Computed values

compound & system & functional & remark & result \\
\hline
wet-etch step in which HF(aq) and H3O⁺(aq) together cleave the B-O bond of BF2-OSi(OH)3 (model cluster for borosilicate glass) & 3 further explicit waters, etchant at 1 mol/L, its parts already together, associative path & ωB97M-V/SMD//B3LYP-D4 & this method missed its lab check; rough, as its top isn't a saddle & Gibbs energy barrier at 25 °C (largest rise from the reactants or any minimum reached first) 63.4 kJ/mol; log10 of the Eyring rate per bond in s⁻¹ (25 °C, 1 mol/L of preassociated etchant) 1.7 \\
the aqueous cleavage of the Ge-S bond of Ge(OH)3-SGeH3 (a cluster model of sulfur-passivated germanium) by H3PO4 & 3 further explicit waters, etchant at 1 mol/L, a second alternative to the lowest path found, associative path & ωB97M-V/SMD//B3LYP-D4 & this method missed its lab check & Gibbs energy barrier at 25 °C (largest rise from the reactants or any minimum reached first) 100.8 kJ/mol \\
aqueous cleavage of the Ge-Ge bond of Ge(GeH3)(OH)2-GeH3 (a cluster model of germanium) by HF with H3O⁺ & 3 further explicit waters, etchant at 1 mol/L, its parts already together, associative path & PBE0-D3(BJ)/SMD//B3LYP-D4 & this method missed its lab check; ωB97M-V's barriers for Ge and SiGe are far above those from measured etch rates & Gibbs energy barrier at 25 °C (largest rise from the reactants or any minimum reached first, even off the path) 144.3 kJ/mol; log10 of the Eyring rate per bond in s⁻¹ (25 °C, 1 mol/L of preassociated etchant) -12.5 \\
the aqueous cleavage of the Al-N bond of Al(OH)2(H2O)-NHAl(OH)2(H2O) (a cluster model of AlN) by HF2⁻ & 3 further explicit waters, etchant at 1 mol/L, a path on which the metal first binds the new group & r2SCAN-D4/SMD//B3LYP-D4 & this method missed its lab check; the metal has fewer neighbors than in many solids, so may react far more easily than its film; the metal may hold too few waters; ωB97M-V's barriers on metals are below measured ones; forms with a further bridge, which can be much lower, were left out & Gibbs energy barrier at 25 °C (largest rise from the reactants or any minimum reached first) 42.6 kJ/mol; log10 of the Eyring rate per bond in s⁻¹ (25 °C, 1 mol/L of etchant) 5.3 \\
aqueous cleavage of the Si-C bond of Si(OH)3-CH=CH2 (a cluster model of a low-k film, as made or after a plasma) by HF2⁻ & 3 further explicit waters, etchant at 1 mol/L, associative path & ωB97M-V/C-PCM//B3LYP-D4 & this method missed its lab check & Gibbs energy barrier at 25 °C (largest rise from the reactants or any minimum reached first) 127.4 kJ/mol; log10 of the Eyring rate per bond in s⁻¹ (25 °C, 1 mol/L of etchant) -9.5 \\
H3PO4-aided reaction of Si(NH2)3-NHSi(OH)3 (SiN cluster model) with liquid water to break the Si-N bond & 3 further explicit waters, etchant at 1 mol/L, associative path & ωB97M-V/C-PCM//B3LYP-D4 & this method missed its lab check; probably overstates the barrier, as another protonated group would leave first; another path, with a much lower barrier, may be taken instead; ωB97M-V's Si-N barriers are far below those from measured etch rates & Gibbs energy barrier at 25 °C (largest rise from the reactants or any minimum reached first, even off the path) 83.2 kJ/mol; log10 of the Eyring rate per bond in s⁻¹ (25 °C, 1 mol/L of etchant) -1.8 \\
aq. HO2⁻ oxidation of SiH2(SiH3)-SiH3 (Si-Si bond, Si cluster model) & 3 further explicit waters, etchant at 1 mol/L, multistep oxidation & PBE0-D3(BJ)/SMD//B3LYP-D4 & this method missed its lab check & Gibbs energy barrier at 25 °C (largest rise from the reactants or any minimum reached first) 42.9 kJ/mol; log10 of the Eyring rate per bond in s⁻¹ (25 °C, 1 mol/L of etchant) 5.3 \\
H3O⁺-mediated acid hydrolysis of Ge(OH)3-F at the germanium–fluorine bond in aqueous media & 3 further explicit waters, etchant at 1 mol/L, associative path & LC-ωPBE-D3(BJ)/SMD//B3LYP-D4 & this method missed its lab check; probably too high, as the hydronium must stay beside the bond & Gibbs energy barrier at 25 °C (largest rise from the reactants or any minimum reached first) 72.6 kJ/mol; log10 of the Eyring rate per bond in s⁻¹ (25 °C, 1 mol/L of etchant) 0.1 \\
the aqueous oxidation of the Si-Si bond of SiH2(OH)-Si(SiH3)2GeH3 (a cluster model of SiGe) by peracetic acid & 3 further explicit waters, etchant at 1 mol/L, an alternative to the lowest path found, one-step oxidation & r2SCAN-D4/SMD//B3LYP-D4 & this method missed its lab check & Gibbs energy barrier at 25 °C (largest rise from the reactants or any minimum reached first) 54.7 kJ/mol \\
the aqueous cleavage of the Si-Ge bond of SiH2(GeH3)-GeH3 (a cluster model of SiGe) by NH3 & 3 further explicit waters, etchant at 1 mol/L, direct path with no adduct & ωB97M-V/SMD//B3LYP-D4 & this method missed its lab check; ωB97M-V's barriers for Ge and SiGe are far above those from measured etch rates & Gibbs energy barrier at 25 °C (largest rise from the reactants or any minimum reached first) 124.9 kJ/mol; log10 of the Eyring rate per bond in s⁻¹ (25 °C, 1 mol/L of etchant) -9.1; log10 of the second-order Eyring rate constant per bond in L mol⁻¹ s⁻¹ (25 °C, dilute limit) -9.1 \\
Si–H oxidation in Si(SiH3)(OH)2–H (Si cluster model) by H2O2(aq) & 3 further explicit waters, etchant at 1 mol/L, multistep oxidation & DLPNO-CCSD(T)/CBS//B3LYP-D4 plus ωB97M-V/SMD solvation & this method missed its lab check & Gibbs energy barrier at 25 °C (largest rise from the reactants or any minimum reached first) 121.4 kJ/mol; log10 of the Eyring rate per bond in s⁻¹ (25 °C, 1 mol/L of etchant) -8.5 \\
the aqueous oxidation of the Si-As bond of Si(OH)3-AsH2 (a cluster model of arsenic-doped silicon) by H2O2 & 3 further explicit waters, etchant at 1 mol/L, an alternative to the lowest path found, multistep oxidation & r2SCAN-D4/SMD//B3LYP-D4 & this method missed its lab check & Gibbs energy barrier at 25 °C (largest rise from the reactants or any minimum reached first) 60.6 kJ/mol \\
aq. H2O2 oxidation of GeHF2-SiH3 (Ge-Si bond, SiGe cluster model) & 3 further explicit waters, etchant at 1 mol/L, multistep oxidation & r2SCAN-D4/SMD//B3LYP-D4 & this method missed its lab check; ωB97M-V's barriers for Ge and SiGe are far above those from measured etch rates & Gibbs energy barrier at 25 °C (largest rise from the reactants or any minimum reached first) 41.4 kJ/mol; log10 of the Eyring rate per bond in s⁻¹ (25 °C, 1 mol/L of etchant) 5.5 \\
Si–H bond cleavage in the silicon cluster model SiH(SiH3)2-H by OH⁻ in aqueous solution & 3 further explicit waters, etchant at 1 mol/L, an alternative to the lowest path found, associative path & r2SCAN-D4/SMD//B3LYP-D4 & this method missed its lab check & Gibbs energy barrier at 25 °C (largest rise from the reactants or any minimum reached first) 56.3 kJ/mol \\
aqueous H3PO4 etch step on SiN_x (cage cluster Si4(NH)6, Si-N bond broken at corner Si(OH)-NH, other corners H-passivated) & 3 further explicit waters, etchant at 1 mol/L, associative path & LC-ωPBE-D3(BJ)/SMD//B3LYP-D4 & this method missed its lab check; ωB97M-V's Si-N barriers are far below those from measured etch rates & Gibbs energy barrier at 25 °C (largest rise from the reactants or any minimum reached first) 17.9 kJ/mol; log10 of the Eyring rate per bond in s⁻¹ (25 °C, 1 mol/L of etchant) 9.7 \\
aqueous-phase Si–N bond cleavage by H2O in the silicon nitride model cluster Si(OH)3-NH2 & 4 further explicit waters, in pure water, an alternative to the lowest path found, associative path & r2SCAN-D4/SMD//B3LYP-D4 & this method missed its lab check; ωB97M-V's Si-N barriers are far below those from measured etch rates & Gibbs energy barrier at 25 °C (largest rise from the reactants or any minimum reached first) 35.0 kJ/mol \\
aqueous Hf(OH)3-OHf(OH)3 + NH3 reaction (Hf–O cleavage, HfO2 cluster model) & 3 further explicit waters, etchant at 1 mol/L, a path on which the metal first binds the new group & PBE0-D3(BJ)/SMD//B3LYP-D4 & this method missed its lab check; the metal has fewer neighbors than in many solids, so may react far more easily than its film; the metal may hold too few waters; ωB97M-V's barriers on metals are below measured ones; forms with a further bridge, which can be much lower, were left out & Gibbs energy barrier at 25 °C (largest rise from the reactants or any minimum reached first) 60.1 kJ/mol; log10 of the Eyring rate per bond in s⁻¹ (25 °C, 1 mol/L of etchant) 2.3 \\
splitting of In(OH)F(H2O)-OIn(OH)2(H2O) (In2O3 model cluster) at the In–O bond by H2O2 (its O–O bond remaining unbroken) under aqueous conditions & 3 further explicit waters, etchant at 1 mol/L, a path on which the metal first binds the new group & ωB97M-V/C-PCM//B3LYP-D4 & this method missed its lab check; the metal has fewer neighbors than in many solids, so may react far more easily than its film; the metal may hold too few waters; ωB97M-V's barriers on metals are below measured ones; forms with a further bridge, which can be much lower, were left out & Gibbs energy barrier at 25 °C (largest rise from the reactants or any minimum reached first) 51.0 kJ/mol; log10 of the Eyring rate per bond in s⁻¹ (25 °C, 1 mol/L of etchant) 3.9 \\
aqueous-phase peroxyacetic acid oxidation of the Ge-H bond in a Ge(SiH3)2F-H cluster representing SiGe & 3 further explicit waters, etchant at 1 mol/L, multistep oxidation & PBE0-D3(BJ)/SMD//B3LYP-D4 & this method missed its lab check; B3LYP-D4 and ωB97M-V disagree, so the saddle may be misplaced; ωB97M-V's barriers for Ge and SiGe are far above those from measured etch rates & Gibbs energy barrier at 25 °C (largest rise from the reactants or any minimum reached first) 99.8 kJ/mol; log10 of the Eyring rate per bond in s⁻¹ (25 °C, 1 mol/L of etchant) -4.7 \\
the aqueous oxidation of the Si-Ge bond of Si(OSiH3)(GeH3)2-GeH3 (a cluster model of SiGe under its native oxide) by HO2⁻ & 3 further explicit waters, etchant at 1 mol/L, multistep oxidation & LC-ωPBE-D3(BJ)/SMD//B3LYP-D4 & this method missed its lab check; rough, as its top isn't a saddle; ωB97M-V's barriers for Ge and SiGe are far above those from measured etch rates & Gibbs energy barrier at 25 °C (largest rise from the reactants or any minimum reached first) 42.1 kJ/mol; log10 of the Eyring rate per bond in s⁻¹ (25 °C, 1 mol/L of etchant) 5.4 \\
Al–F bond-breaking reaction of AlF2(H2O)3-F with HF in water & 3 further explicit waters, etchant at 1 mol/L, a path on which the metal first binds the new group & r2SCAN-D4/SMD//B3LYP-D4 & this method missed its lab check; ωB97M-V's barriers on metals are below measured ones & Gibbs energy barrier at 25 °C (largest rise from the reactants or any minimum reached first) 33.1 kJ/mol; log10 of the Eyring rate per bond in s⁻¹ (25 °C, 1 mol/L of etchant) 7.0 \\
aqueous GaCl2(H2O)-SbH2 + HCl reaction (Ga–Sb cleavage, GaSb cluster model) & 3 further explicit waters, etchant at 1 mol/L, its parts already together, an alternative to the lowest path found, direct path with no adduct & ωB97M-V/C-PCM//B3LYP-D4 & this method missed its lab check; the metal has fewer neighbors than in many solids, so may react far more easily than its film; the metal may hold too few waters; ωB97M-V's barriers on metals are below measured ones & Gibbs energy barrier at 25 °C (largest rise from the reactants or any minimum reached first) 84.3 kJ/mol \\
Si–O bond scission in aqueous Si(OSiH3)F2-OSiH3, a molecular model of SiO2, by H2O with the aid of H3PO4 & 3 further explicit waters, etchant at 1 mol/L, associative path & ωB97M-V/C-PCM//B3LYP-D4 & this method missed its lab check & Gibbs energy barrier at 25 °C (largest rise from the reactants or any minimum reached first) 64.2 kJ/mol; log10 of the Eyring rate per bond in s⁻¹ (25 °C, 1 mol/L of etchant) 1.5 \\
aqueous cleavage of the B-O bond of [B(OH)F2-OSiH3]⁻ (a cluster model of borosilicate glass) by H3PO4 & 3 further explicit waters, etchant at 1 mol/L, dissociative path & ωB97M-V/C-PCM//B3LYP-D4 & this method missed its lab check; rough, as its top isn't a saddle & Gibbs energy barrier at 25 °C (largest rise from the reactants or any minimum reached first) 57.6 kJ/mol; log10 of the Eyring rate per bond in s⁻¹ (25 °C, 1 mol/L of etchant) 2.7 \\